Simulation summary

| Compound | Space group | System | Method | Remark | Result |
|---|---|---|---|---|---|
| orthorhombic Au2BaSe4Si | I222, no. 23 | - | HSE06 | - | calculated electronic band gap 1.55 eV |
| rhombohedral Ge2HfZr | R-3m, no. 166 | lattice parameters set to HfTiGe2 values | r2SCAN | - | intrinsic resistivity at 300 K 25.2 uOhm cm |
| rhombohedral LuPSeZr | R3m, no. 160 | - | HSE06 | doubtful: it includes the strain energy of another functional's geometry | formation energy from the elements -1.65 eV/atom |
| TiWCrC3 | P3m1 | on the lattice of TiWTaC3 | HSE06 | - | N(E) within ~0.2 eV of E_F 0.196 states/eV per atom; spin polarization ratio near the Fermi energy 23.73 %; highest spin moment of any atom 2.604 Bohr magnetons |